First-principles data

We ran ωB97M-V/SMD//B3LYP-D4 on the aqueous cleavage of the Si-N bond of SiF3-NHCH3 (a cluster model of SiCN) by acid hydrolysis with H3O⁺ (3 further explicit waters, etchant at 1 mol/L, associative path) (remark: this method missed its lab check; probably too high, as the hydronium must stay beside the bond; ωB97M-V's Si-N barriers are far below those from measured etch rates) and found that its Δ‡G at 25 °C (greatest increase from the reactants or any preceding local minimum, counting those off the path) is 66.1 kJ mol⁻¹ and its log10 of the per-bond transition state theory rate in s⁻¹ at 25 °C in 1 M etchant is 1.2.

When Cr on Al's site in InAlP2 (P-4m2) is calculated with hybrid DFT (HSE06) (remark: this method missed its lab check on levels), the emission FWHM at room temperature for electron capture in charge state 0 is 0.28 eV.

When the Sr_Hf–Al_Hf center in monoclinic HfO2 (charge -3, atom: Al with 6 O at 1.80 to 2.22 Å, part of the defect) is calculated with DFT (r2SCAN), the Al Bader charge q (ground state) is 2.51 e.

When I trapped at a vacancy in Ni (Fm-3m) (ferromagnetic, I next to 12 Ni) is calculated with RPBE (remark: not checked against measurements; the lowest interstitial has a host atom off its site, which may take a high barrier to reach; in the undisturbed crystal it would dissolve less, bind to vacancies more strongly and perhaps move faster; the small cell strains the interstitial, raising its energy), the vacancy trapping energy of interstitial iodine neglecting zero-point energy (positive when trapping is favorable) is 5.42 eV and the ZPE-corrected binding energy of interstitial iodine to the vacancy (positive for attraction) is 5.42 eV.

We ran PBE0-D3(BJ)//ωB97X-D3(BJ) on the gas-phase abstraction Rh(MeCp)(chd) + O → Rh(cyclo[CH2CHCHCHCHCH])(MeCp) + OH (chd: 1,3-cyclohexadiene) (remark: the same calculation in ωB97M-V missed its lab check on transition metals' reaction enthalpies) and found that its enthalpy of reaction at 298 K is -87.2 kJ mol⁻¹.

When the band of the Si-O stretch of OH bonded to Si (the higher in wavenumber of 2 such; one mode per cell) at the reacting site after the step O-H* + Hf(NMe2)4 → O-Hf(NMe2)3* + HNMe2 on OH/4H-SiC(0001) (1 ML, Si on-top sites) (1.0 nm² cell) is calculated with rev-vdW-DF2 (remark: not checked against measurements; an idealized termination; the product may have lower forms), the IIR per cell (E ⊥ surface) is 9.2 km/mol.

When the homogeneous gas-phase protolytic reaction between Hf(NH2)F3 and NH3 producing Hf(NH2)2F2 and HF is calculated with collision-limit rate theory on ωB97M-V//ωB97X-D3(BJ) (remark: this method missed its lab check on rates; no saddle was found, and the real rate may be far lower), the log10 of the upper-bound bimolecular rate constant in cm³/(molecule·s) at 100 °C (high-pressure limit) is -25.1, the log10 of the upper-bound bimolecular rate constant in cm³/(molecule·s) at 200 °C (high-pressure limit) is -21.7, the log10 of the upper-bound bimolecular rate constant in cm³/(molecule·s) at 300 °C (high-pressure limit) is -19.5 and the log10 of the upper-bound bimolecular rate constant in cm³/(molecule·s) at 400 °C (high-pressure limit) is -17.9.

When a surface Ta atom (bonded to 10 Ta, and to Si of the adsorbate; 0.1 Å above the adsorbate-free surface's top heavy atom) beside reacted SiH3(NiPr2) (split into C6H14NSi (on Ta) and 3 × H (on Ta)) on pristine tantalum (110) substrate (coverage 0.81 per nm²) is calculated with r²SCAN+rVV10 (remark: other products may be lower), the smallest bonded Ta–Ta distance is 2.82 Å, the longest Ta–Ta bond is 3.33 Å and the interatomic distance of the Ta-Si bond (substrate to adsorbate) is 2.85 Å.

When an O atom (bonded to 3 Zr at 2.03 to 2.27 Å; 1.7 Å from the defect's centre; 2.6 Å into the amorphous ZrO2 from the interface) at an O vacancy (charge 0; 4.1 Å into the amorphous ZrO2 from the interface) in a stack of amorphous Al2O3 with an amorphous ZrO2 overlayer is calculated with HSE06 ΔSCF (remark: atoms' shifts narrowly missed their lab check; one small model of the interface; includes a wider rearrangement of the stack), the O 1s binding energy shift relative to the average inside the defect-free amorphous ZrO2 is 0.22 eV.

When the etch step (*Si)(*SiH)2SiH + H2O(g) + NH3(g) → (*Si)(*SiH)2Si(OH) + H2(g) + NH3(g) (H2O replacing H, with NH3 as the proton's relay) on Si(110), with one H on each top Si atom (1.25 nm² cell) is calculated with RPBE//r²SCAN+rVV10 (remark: not checked against measurements), the E(slab with both reactants co-adsorbed) − E(slab) − ΣE(isolated molecules) is -0.13 eV, the energy of reaction for infinitely separated reactants and products is -0.37 eV, the reaction energy before product desorption (relative to isolated reactants) is -0.37 eV and the energy cost of releasing both volatile products from the surface into the gas phase is 0.00 eV.

We ran G0W0@ωB97X-D3(BJ)//ωB97X-D3(BJ) on gaseous MnCp(CO)(OH2) (name: aqua(carbonyl)(cyclopentadienyl)manganese) (remark: not checked against measurements; a ground state's spin is unsure) and found that its binding energy of the occupied level numbered 13 from the HOMO, degenerate sets counted once is 14.0 eV, its binding energy of the occupied level numbered 14 from the HOMO, degenerate sets counted once is 14.3 eV, its binding energy of the occupied level numbered 15 from the HOMO, degenerate sets counted once is 14.4 eV, its binding energy of the occupied level numbered 16 from the HOMO, degenerate sets counted once is 14.5 eV, its binding energy of the occupied level numbered 17 from the HOMO, degenerate sets counted once is 16.3 eV and its binding energy of the occupied level numbered 18 from the HOMO, degenerate sets counted once is 17.2 eV.

We ran PW6B95-D3(BJ)//ωB97X-D3(BJ) on the gas-phase protolysis Si(CH3)(OH)3 + H2O → Si(OH)4 + CH4 (remark: the same calculation in ωB97M-V missed its lab check on activation energies) and found that its enthalpy of the singlet transition state relative to the separated reactants at 298 K is 151.0 kJ mol⁻¹.

We ran DFT (r2SCAN) on an O atom (bonded to 3 Ga; 3.08 Å from the defect) (the lower in coupling of 2 such) at interstitial H (charge -1; as a hydroxyl; nearest metals Ga at 2.4 Å, Ga at 2.6 Å, Ga at 2.6 Å, Ga at 2.7 Å and Ga at 2.8 Å) in amorphous form of Ga2O3 (remark: such values missed their lab check; a learned potential made the glass; metals trap two of the electrons; includes a lasting rearrangement of the glass) and found that its electric quadrupole coupling constant C_Q of the O-17 nucleus is 4.09 MHz and its EFG asymmetry parameter η is 0.35.

We ran DD-PBE0 on HSE06 geometries on Cr on Zr's site in monoclinic ZrO2 (P21/c) (charge -1, spin 3/2, about C1 symmetry, nucleus: O with 1 Cr at 1.94 Å and 2 Zr at 2.05 to 2.07 Å, 1.94 Å from the atom with the most spin) and found that its ¹⁷O isotropic hyperfine coupling constant is 2.28 MHz, its A_dip(¹⁷O) (A∥ = A_iso + 2A_dip) is 2.04 MHz, its nuclear quadrupole coupling constant of ¹⁷O is -1.96 MHz and its net spin within the atom's Voronoi cell is 0.008 electrons.

When the V_O–Ga_Mg center in B1 MgO (charge 0, spin 1/2, about C4v symmetry, nucleus: Mg with 5 O at 2.06 to 2.11 Å, 2.86 Å from the atom with the most spin, mean of 4 alike) is calculated with hybrid DFT (HSE06) (remark: the isotropic part lacks core polarization), the isotropic part of the ²⁵Mg hyperfine tensor is -6.43 MHz and the b(²⁵Mg) = (A∥ − a)/2 is -0.75 MHz.

We ran DFT (r2SCAN) on H_i near the interface of Al0.5Ga0.5N grown pseudomorphically on GaN(0001) (2.7 Å into the GaN from interface 1, the Ga face, (0001), of GaN against Al0.5Ga0.5N, bonded to 1 N at charge +1, bonded to 3 Ga at charge -1) (remark: one site in one model; one charge is only metastable; the same calculation in HSE06 missed its lab check) and found that its +1/0 CTL relative to the GaN VBM is 3.02 eV.

We ran RPBE//rev-vdW-DF2 on SiH2Cl2(ads) on Mo3Si(110) with Si termination and a precoverage of 8.9 Si/nm² (1.35 nm² cell) (remark: the same calculation in rev-vdW-DF2 missed its lab check on clean surfaces; an adsorbed state may be short-lived; it binds differently on the clean surface) and found that its coverage-induced change in adsorption energy from the clean surface (positive if weaker) is 0.98 eV.

When Pd on Ti's site in rutile TiO2 (P42/mnm) (net spin 2 μB at charge +2 and 1 μB at charge +1) is calculated with HISS (remark: the same atoms are lower as another defect; depends on the cell's size; from an extrapolated curve; such barriers missed their lab check, and real ones can be far lower), the Marcus barrier for electron capture in charge state +2 is 0.95 eV.

We ran r²SCAN+rVV10 on the band of the Hf-O stretch of O bonded to Hf and Ta (one mode per cell) at the reacting site after the step Ta-O-H* + HfCl4 → Ta-O-HfCl3* + HCl (earlier: TaCl5 binds at O-H and loses Cl as HCl, then H2O replaces the grafted group's Cl with OH, releasing HCl (four times)) on α-cristobalite SiO2(101) surface with 4.9 single silanol groups per nm² (1.6 nm² cell) (remark: the product may have lower forms) and found that its avg. bond length (stretching bonds) is 2.004 Å, its Cartesian IFC between the bonded atoms in the bond direction is 12.8 eV/Å² and its proportion of the band due to the named motion is 39 %.

When the etch step (*Ge)SiF3 + HCl(g) → *GeH + SiClF3(g) (HCl breaking the last Si-Ge back bond) on Ge(111):H (1 H per top Ge) (1.25 nm² cell) is calculated with HSE06-D3(BJ)//r²SCAN+rVV10 with a ωB97M-V cluster correction (remark: not checked against measurements), the adsorption energy E_ads before reaction (negative = exothermic) is -0.20 eV, the energy of reaction for infinitely separated reactants and products is -0.51 eV, the reaction energy before product desorption (relative to isolated reactants) is -0.74 eV and the energy required to desorb the volatile reaction product is 0.23 eV.

We ran CCSD(T)//ωB97X-D3(BJ) on the gas-phase dissociative electron attachment e⁻ + BBr3(NHMe2) → BBr2(NHMe2)⁻ + Br (remark: not checked against measurements) and found that its thermochemical onset at 0 K is 3.64 eV.

When an O vacancy near the interface of amorphous ZrO2 on amorphous SiO2 (5.6 Å into the amorphous SiO2 from interface 2, at a site bonded to 2 Si, Fermi level at the VBM of amorphous ZrO2, against O2 molecules) is calculated with hybrid DFT (HSE06) (remark: one site in one model; includes a wider rearrangement of the stack; not converged with the cell's size; not checked against measurements), the formation energy (q = +2) is -0.36 eV.

We ran PW6B95-D3(BJ)//ωB97X-D3(BJ) on an intermediate of the gas-phase ligand exchange Mo(CH2CHCH2)Cp(CO)2 + BCl3 → MoCpCl(CO)2 + BCl2CH2CHCH2 (singlet, with both the old and the new bonds) (remark: not checked against measurements) and found that its H − H(separated reactants) at 298 K is -29.5 kJ mol⁻¹.

When the reaction AlH3(N(CH3)3)* → AlH2(N(CH3)3)* + H* on Al-terminated Al3Ta(110) precovered with 17.9 Ta per nm² (1.4 nm² cell) is calculated with harmonic transition-state theory on rev-vdW-DF2 (remark: this method missed its lab check on clean surfaces' barriers; no saddle, as the path falls straight to the products; may be too fast, as any rise to the separated fragments isn't counted), the log10 of the reactive sticking probability at 300 °C is 0.0.

We ran HSE06-D3(BJ)//r²SCAN+rVV10 on the ligand transfer O* + CH3COCl → O-CO(CH3)* + Cl*, which hands Cl to a top Mo atom (originally bonded to 6 O) on bare (010) surface of α-MoO3 (1.29 nm² cell) (remark: not checked against measurements; the slab may be too thin) and found that its E_ads before reaction (negative = bound) is -0.35 eV and its product energy with respect to the separated reactants is 0.49 eV.

We ran LAK with a full core hole on r²SCAN geometries on an O atom (neighbours Ga at 1.91 Å (which has 5 O), Ga at 1.92 Å (6 O), Ga at 1.96 Å (6 O)) in amorphous In-Ga-Zn-O (In:Ga:Zn = 2:3:1) (defect-free, quenched sample 4, 1 eV broadening, energy scale calibrated to ZnO's measured peak) (remark: not checked against measurements; a learned potential made the glass) and found that its absolute height of the 1st of 3 peaks in the oxygen K-edge absorption spectrum is 1.19 Mb, its σ_peak (O K-edge, 2nd of 3 peaks) is 1.08 Mb and its peak absorption cross section σ_peak at the oxygen K edge (3rd peak out of 3) is 0.78 Mb.

We ran HSE06 on r²SCAN geometries on an O atom (bonded to 2 Ga and 2 Zn; 2.62 Å from the defect) at an O vacancy (charge +2; the missing O was bonded to 2 Ga and 1 Zn; nearest metals Ga at 1.6 Å, Ga at 2.0 Å, Zn at 2.0 Å, Zn at 3.0 Å and Zn at 3.4 Å) in a-GaZnO (Ga:Zn = 1:1) (remark: such values missed their lab check; a learned potential made the glass; includes a lasting rearrangement of the glass) and found that its electric quadrupole coupling constant C_Q of the O-17 nucleus is -4.14 MHz.

When Na on Ga's site in zinc-blende GaAs (F-43m) (net spin 0 μB at charge 0 and 1 μB at charge -1) is calculated with HISS (remark: the spin is unsure; may be a broken-symmetry spin state; other motions may carry the capture; from an extrapolated curve; such barriers missed their lab check, and real ones can be far lower), the Marcus barrier for electron capture in charge state 0 is 1.03 eV.

When the Si2Cl6* → SiCl2SiCl3* + Cl* elementary reaction on Si-terminated IrSi ((011) facet, axes b < a < c) with an Ir precoverage of 19.1 per nm² (1.57 nm² cell) is calculated with optB88-vdW//rev-vdW-DF2 (remark: the same calculation in rev-vdW-DF2 missed its lab check on clean surfaces' barriers; the surface itself rearranges; the saddle is mainly another motion than the bond's breaking; it binds differently on the clean surface), the change in apparent activation energy relative to the clean surface, both measured from the gas phase is -0.78 eV.

We ran HISS on the Cl_O defect in a-In-Ga-O (In/Ga = 1/5) (remark: a learned potential made the glass; not checked against measurements; some of its traps are shallow in r2SCAN, and may ionise in a larger cell) and found that its std. dev. of the charge-state transition level ε(+1/-1) over sites is 0.35 eV.

When an O atom (neighbours Ga at 1.88 Å (which has 4 O), In at 2.04 Å (4 O), In at 2.19 Å (4 O); 3.09 Å from the defect) at an O vacancy (charge +2; the missing O was bonded to 1 In, 1 Ga and 1 Zn; nearest metals In at 2.4 Å, Zn at 2.5 Å, Ga at 3.0 Å, Ga at 3.4 Å and Zn at 3.8 Å) in reduced-density amorphous InGaZnO4 (ρ = 4.75 g cm⁻³) (1 eV broadening, energy scale calibrated to ZnO's measured peak) is calculated with r²SCAN with a full core hole (remark: not checked against measurements; a learned potential made the glass; includes a lasting rearrangement of the glass), the absolute height of the 1st of 2 peaks in the oxygen K-edge absorption spectrum is 0.95 Mb and the σ_peak (O K-edge, 2nd of 2 peaks) is 0.59 Mb.

We ran r²SCAN-D4/SMD//B3LYP-D4 with no outer waters on the aqueous conversion of [Cu(C4H2O4)(H2O)2]⁻ (T-shaped, singlet, ligand bound by 1 carboxyl O) to [Cu(C4H2O4)(H2O)]⁻ (T-shaped, singlet, ligand bound by 2 carboxyl O) (balanced by liquid water; ligand, in any protonation state: maleate) (remark: not checked against measurements) and found that its standard free energy change ΔG° at 25 °C is -3.0 kJ mol⁻¹.